Calculated properties

| Formula | Symmetry | Case | Theory | Result |
|---|---|---|---|---|
| rhombohedral W<sub>4</sub>Mo | #166 | - | GGA-PBEsol | lowest q = 0 optical phonon frequency ν<sub>opt</sub> (minus sign if imaginary) 163.2 1/cm |
| tetragonal ZrCd<sub>2</sub> | #139 | - | PET-OMAD-S (machine-learned potential) | lowest q = 0 optical phonon frequency ν<sub>opt</sub> (minus sign if imaginary) 97.21 1/cm |
| tetragonal GeS<sub>2</sub> | #122 | - | GGA-PBE | lowest q = 0 optical phonon frequency ν<sub>opt</sub> (minus sign if imaginary) 88.19 1/cm |
| monoclinic Ga<sub>3</sub>AlAs<sub>3</sub>Sb | #8 | - | MACE-MPA-0 (machine-learned potential) | lowest q = 0 optical phonon frequency ν<sub>opt</sub> (minus sign if imaginary) 53.66 1/cm |
| WS<sub>2</sub> | - | atomically thin sheet, in-plane strain: +1.5%, biaxial | PET-OMAD-S (machine-learned potential) | lowest q = 0 optical phonon frequency ν<sub>opt</sub> (minus sign if imaginary) 270.0 1/cm |
| γ-TiAl | #123 | - | GGA-PBEsol | lowest q = 0 optical phonon frequency ν<sub>opt</sub> (minus sign if imaginary) 271.6 1/cm |
| GeSi3O8 | C2/m | +2% biaxial strain in the (100) plane | GGA-PBEsol | lowest q = 0 optical phonon frequency ν<sub>opt</sub> (minus sign if imaginary) 218.7 1/cm; ε<sub>∞</sub> (isotropic average) 3.750; static refractive index n(0) averaged over directions 1.936 |
| orthorhombic Hf<sub>2</sub>ZrS<sub>6</sub> | #71 | - | MACE-MPA-0 (machine-learned potential) | lowest q = 0 optical phonon frequency ν<sub>opt</sub> (minus sign if imaginary) -40.61 1/cm |